| Crystal | Symmetry | Functional | Shortest Sn–P bond length [Å] | Shortest Na–P bond length [Å] | Shortest Ca–P bond length [Å] |
|---|---|---|---|---|---|
| monoclinic Na<sub>4</sub>Ca<sub>2</sub>SnP<sub>4</sub> | Cc | r2SCAN+rVV10 | 2.47 | 2.78 | 2.88 |